Simulation summary

We ran r2SCAN+rVV10 on TiCl4 on amorphous HfO2 with 6.7 OH/nm² (adsorbed as the whole molecule, 0.84 per square nanometre) (remark: one small patch, and a learned potential made the glass; a bond of the surface opens) and found that its closest bonding distance of adsorbate Cl to surface Hf is 2.65 Å, its closest bonding distance of adsorbate Ti to surface O is 1.71 Å, its closest H···Cl hydrogen-bonding contact, surface O-H as donor is 2.15 Å and its largest change in Ti–Cl bond distance upon adsorption is 0.314 Å.